First-principles data

Crystal; Space group; Functional; Remark; Result
CdGeTeO6; P312; PBEsol; doubtful; direction-averaged hole mass mh (harmonic mean) 1.216 mₑ
F4 In2 Pb1; I4/mmm; r2SCAN+rVV10; -; "direction-averaged hole mass mh (harmonic mean) 1.787 mₑ; median optical transition energy E_med 3.563 eV"